the V6Fe7(10-11) surface [R-3m] (11.8 Å film) was studied in PBEsol (remark: doubtful), where its density of states within about 0.2 eV of the Fermi level equals 1.402 states/eV per atom, its spin polarisation near the Fermi level equals -3.15 % and its largest spin moment on one atom equals 2.371 μB.
Within HISS+SOC, the (100) surface of LaSc2Al2 [P4/mbm] (12.8 Å film) is found to have a density of states within about 0.2 eV of the Fermi level of 0.638 states/eV per atom.